DD-PBE0 gives Cl on O's site in amorphous InGaZnO4 (cooled at 3 K/ps) (at an O site originally bonded to Ga at 1.87 Å, Zn at 2.06 Å, In at 2.12 Å) (remark: a learned potential made the glass; not checked against measurements; one site in one model) a ΔE_rxn of O vacancy filling (½Cl2 reference, charge 0 → +1, E_F = E_C, negative when favored) of -2.03 eV and a ΔE_rxn of O vacancy filling (½Cl2 reference, charge +2 → +1, E_F = E_C, negative when favored) of -2.99 eV.